Calculated properties

hydroxylated α-cristobalite SiO<sub>2</sub>(101) with 4.9 single silanols per nm², reaction O-H* + CoCp(CO)2 → O-Co(CO)2* + CpH (first ligand exchange), slab model with a 1.63 nm² lateral cell | HSE06-D3(BJ)//r2SCAN+rVV10 (remark: r2SCAN+rVV10 missed its lab check on barriers; a spin crossing wasn't calculated) | activation barrier (from the adsorbed state) 1.99 eV | transition-state energy (relative to the separated reactants) 1.19 eV | reverse barrier (from the adsorbed products) 0.60 eV | overall barrier (largest rise from any state to a later one, desorption included) 1.99 eV